| Crystal | Symmetry | Theory | Result |
|---|---|---|---|
| Ni<sub>2</sub>Pd<sub>2</sub>Pt<sub>5</sub> | #12 | r2SCAN | average Bader charge of Ni 0.51 e; average Bader charge of Pd 0.02 e; average Bader charge of Pt -0.21 e |
| AsMn<sub>2</sub>O<sub>6</sub> | #136 | r²SCAN+U | average Bader charge of Mn 1.98 e; average Bader charge of As 2.86 e; average Bader charge of O -1.14 e |
| Ag<sub>3</sub>Ce<sub>2</sub>LiS<sub>6</sub> | #12 | r2SCAN | average Bader charge of Li 0.91 e; average Bader charge of Ag 0.49 e; average Bader charge of Ce 1.93 e; average Bader charge of S -1.04 e |
| Au<sub>3</sub>In<sub>5</sub>Y<sub>2</sub> | #36 | r2SCAN | average Bader charge of Y 1.69 e; average Bader charge of Au -1.44 e; average Bader charge of In 0.19 e |
| HfPdAg | P4/nmm | r2SCAN | average Bader charge of Hf 1.74 e; average Bader charge of Pd -1.07 e; average Bader charge of Ag -0.66 e |
| O<sub>8</sub>Te<sub>3</sub>Zr | #206 | r2SCAN | average Bader charge of Zr 2.76 e; average Bader charge of Te 2.43 e; average Bader charge of O -1.26 e |
| Ca3AgAu2 | P4/mmm | r2SCAN | average Bader charge of Ca 1.37 e; average Bader charge of Ag -1.18 e; average Bader charge of Au -1.46 e |
| Hf2ZrNi2AuZn3 | Amm2 | r2SCAN | average Bader charge of Hf 1.62 e; average Bader charge of Zr 1.59 e; average Bader charge of Ni -1.38 e; average Bader charge of Au -1.31 e; average Bader charge of Zn -0.25 e |